crystal & symmetry & theory & theoretical density [g/cc] & energy relative to competing phases [meV/atom] & crystal binding energy relative to isolated atoms [eV atom⁻¹] & density of states at the Fermi energy [per eV per atom] \\
\hline
Sr$_2$C$_3$ & I$\bar{4}$3d, cubic & r²SCAN & 3.86 & 77 & 5.38 & 0.28 \\